Crystal  Symmetry  Case  Functional  Result  measured
NiPtCo2Fe2  Amm2  -  vdW-DF  computed band gap 0.00 eV  -
wurtzite zinc sulfide  -  -1.2% biaxial strain in the (0001) plane  PBE  perpendicular strain ε⊥ along the (0001) normal 0.684 %  -
barium iron niobate  Amm2  spins alternating (001) planes  PBE  a 8.316 Å; b 5.759 Å; cell parameter along the c axis 5.768 Å; mass density 6.245 g cm⁻³; avg. NN distance rNN 2.119 Å  -
InGa2PBi2  I-4m2  -  LDA  formation energy from the elements -0.01 eV atom⁻¹  -
WMoS2Se2  P3m1  -0.5% biaxial strain in the (0001) plane  PBE+D3(BJ)  a 3.195 Å; cell parameter along the c axis 12.41 Å; mass density 7.594 g cm⁻³; avg. NN distance rNN 2.444 Å; shortest S nearest-neighbour distance 2.400 Å; maximum first-shell bond length around sulfur 2.408 Å  -
InCsCl3  P6_3/mmc  -  r2SCAN  electronic DOS in a window of about ±0.2 eV centered on the Fermi energy 0.817 states/eV per atom  -
InGaO3  P6_3/mmc  on the lattice of ScInO3  GW (G0W0 from PBEsol)  computed lowest direct bandgap 1.605 eV  unstrained InGaO3 (β-Ga2O3 type, C2/m): band gap = 3.3 eV (approximate)
Pb3Ti2SnO9  Cm  +1.5% biaxial strain in the (001) plane  PBE  V/N 14.9 Å3/atom  -